First-principles data

Compound & Space group & Case & experiment & Functional & Remark & Result \\
\hline
hexagonal MoSSe & P6̄m2 & neutral S on the Mo site (SMo) (next to 6 Se), supercell of 24 atoms & - & r²SCAN & doubtful: the moment doesn't fit the electron count, so bands are partly filled on this k-mesh & net spin magnetization integrated over the cell 0.625 μB; largest atomic spin magnetic moment 0.321 μB \\
tetragonal tungsten digermanide (WGe₂) & I4/mmm & (100) surface, 6.6 Å thick & - & GGA-PBEsol & - & workfunction 4.86 eV \\
dithallium oxide (Tl₂O) & - & 2D sheet & - & DFT-LDA & - & CBM depth below vacuum 4.10 eV \\
chalcopyrite AgInSe2 & I-42d & - & a = 6.09 Å (298 K), density = 5.81 g/cm³ (chalcopyrite, X-ray) & GGA-PBE & - & a 6.189 Å; lattice constant c 12.05 Å; ρ 5.478 g/cc; average nearest-neighbor distance 2.649 Å; min. internuclear distance 2.642 Å \\
monoclinic GeSi₅N₈ & Pm & - & - & r²SCAN & - & average volume per atom 10.7 Å3/atom \\
orthorhombic Ag₄Li₄S₃O & Imm2 & - & - & GGA-PBE & - & harmonic average of the effective mass of holes over crystal directions 1.259 m0; max. Γ phonon freq. (computed cell) 549.1 cm⁻¹ \\
rhombohedral InScN₂(112̄0) & R3̄m & 9.8 Å thick & - & GGA-PBEsol & - & average nearest-neighbor distance 2.151 Å; slab thickness d between the centres of the outermost atoms 8.031 Å; min. internuclear distance 2.061 Å \\
chalcopyrite CuInSe2 & I-42d & (110) surface, 8.2 Å film & bulk CuInSe2 (chalcopyrite, I-42d): band gap = 1.05 eV & HSEsol & - & calculated minimum vertical band gap 1.535 eV \\